Calculated properties

r2SCAN+rVV10 predicts that stannite Cu₂ZnGeTe₄ has a modulus of rigidity (G) of 26 GPa and a modulus of elasticity in tension of 68 GPa.

r2SCAN meta-GGA gives Sc17HfB36 (space group R-3m) a modulus of rigidity (G) of 207 GPa and a modulus of elasticity in tension of 462 GPa.